{"compound": "1L-BiClTe/1L-MgAl2Se4", "method": "r2SCAN+rVV10 with HSE06 band edges", "barrier height for electrons going from the bottom layer to the top layer [eV]": -1.14}
{"compound": "1L-WSe2/1L-PtSTe", "method": "r2SCAN+rVV10 with HSE06 band edges", "barrier height for electrons going from the bottom layer to the top layer [eV]": 0.239}
{"compound": "1L-GaS/1L-Bi2Te2S", "method": "r2SCAN+rVV10 with HSE06 band edges", "barrier height for electrons going from the bottom layer to the top layer [eV]": 1.38}
{"compound": "GeI2 on PtSTe", "method": "r2SCAN+rVV10 with HSE06 band edges", "barrier height for electrons going from the bottom layer to the top layer [eV]": 0.150}